Computed values

| crystal | symmetry | theory | result |
|---|---|---|---|
| strontium aluminum chromium oxide Sr$_4$Al$_6$CrO$_{16}$ | I$\bar{4}$m2 | DFT-HSE06 | theoretical lowest direct bandgap 4.07 eV; theoretical electronic band gap E$_g$ with SOC included 4.07 eV |
| BaPtBi | P-6m2 | r²SCAN+rVV10 | barium 5d density of states at the Fermi energy per eV per barium atom 0.41; platinum 5d density of states at the Fermi energy per eV per platinum atom 0.63; bismuth 6s density of states at the Fermi energy per eV per bismuth atom 0.028; bismuth 6p density of states at the Fermi energy per eV per bismuth atom 1.06 |